Simulation summary

uncovered (0001) face of cobalt, surface Co atom (bonded to H and 9 Co; level with the adsorbate-free surface's top heavy atom; one of 2 alike) beside reacted SiHCl3 (split into Cl2Si (on Co), H (on Co) and Cl (on Co)), coverage 1.19 per nm² by RPBE ΔSCF on r²SCAN+rVV10 geometries (remark: its lab check passed, but had no case like this; other products may be lower; about the mean of a spin-split line) => Co 2p3/2 binding energy shift relative to the substrate peak -0.15 eV
bare CoSi2(111), ending in a Si-Co-Si trilayer, surface Co atom (bonded to 7 Si, and to Ta of the adsorbate; 0.2 Å below the adsorbate-free surface's top heavy atom) beside reacted Ta(NMe2)5 (split into C8H24N4Ta (on Co and Si) and C2H6N (on Si)), coverage 0.91 per nm² by r²SCAN ΔSCF on r²SCAN+rVV10 geometries (remark: its lab check passed, but had no case like this; other products may be lower) => Co 2p3/2 binding energy shift relative to the substrate peak -0.01 eV, initial-state contribution to the substrate-referenced cobalt 2p3/2 binding-energy shift 0.12 eV, screening component of the substrate-referenced cobalt 2p3/2 binding-energy shift -0.13 eV